Computed values

1. an O vacancy near the interface of HfO2 on Ge(001), 2.4 Å into the amorphous HfO2 from interface 1, the upper (001) face of Ge against HfO2, at a site bonded to 3 Hf: HSE06 (remark: one site in one model; shallow levels aren't counted; a lower structure may be missing) stable charge state throughout the Ge band gap 2 e
2. near-interface Ge dangling-bond defect in GeO2/Ge(001) (three Ge neighbors) after substitution of P for the undercoordinated atom, 0.8 Å from interface 1 on the Ge side: HISS (remark: one site in one model; shallow levels aren't counted) stable charge state throughout the Ge band gap 0.00 e